Compound, Space group, Case, Functional, Remark, Formation energy [eV atom⁻¹], observed
MoTaO4, P2/m, -, r²SCAN+D3(BJ), -, -2.30, -
LiMgIr₄Sn₄, P2₁/m, 2 + 2 superlattice, MACE-MPA-0 (machine-learned potential), -, -0.31, -
HfZrFe₇, Cm, 1 + 1 superlattice, r2SCAN, doubtful: it includes the strain energy of another functional's geometry, -0.11, -
Fe₃CuBi₂Sb₂Te₄, P1, 2 + 2 superlattice, r2SCAN, not the ground state, 0.14, -
Y₃GaC, Pm-3m, -, HSE06, doubtful: it includes the strain energy of another functional's geometry, -0.64, -
Cu₅Au₅Sn₂, P2, 1 + 1 superlattice, PBEsol, -, -0.04, -
W₂CoIr, Pmma, 2 + 2 superlattice, r2SCAN, -, -0.01, -
ZrNi₂SiGe, P4/mmm, 2 + 2 superlattice, SevenNet-l3i5 (machine-learned potential), -, -0.70, -
TiO, P-62m, -, RPA@r²SCAN, -, -2.71, TiO (phase not stated): formation enthalpy = -2.693 eV/atom (298 K)
Mo4Co2CuNi, Pmm2, 1 + 1 superlattice, PET-OMat-S (machine-learned potential), -, 0.08, -
Pt₄CuAuIn₂, P4/nmm, 2 + 2 superlattice, r2SCAN, -, -0.39, -
Sc₂Mn₂CoAl, C2/m, -, rMS-RPBEl, doubtful: it includes the strain energy of another functional's geometry, -0.20, -